Simulation summary

threefold-coordinated Ge atom bonded to two Ge and one O, close to the GeO₂/Ge(001) interface, 0.9 Å into the Ge from interface 1, total charge 0, reaction: Ge-H + NH3 → Ge-NH2 + H2 by HSE06 (remark: one path at one site in one model; the bonds that change differ from those named; an end point may not be fully relaxed; may include a change elsewhere in the stack; not checked against measurements) → FS energy vs. lone neutral passivated center and NH₃(g) 0.30 eV